Computed values

Q: What does HSE06 give for a sodium-for-aluminum substitution in sapphire (Al₂O₃) (charge -1, spin 1/2, about C1 symmetry, nucleus: Na with 6 O at 2.04 to 2.25 Å, part of the defect, 2.1 Å from the atom with the most spin) (remark: the isotropic part lacks core polarization)?
A: The isotropic hyperfine constant A_iso of ²³Na is 5.25 MHz and the axial component (A∥ − A_iso)/2 of the sodium-23 hyperfine tensor is 7.36 MHz.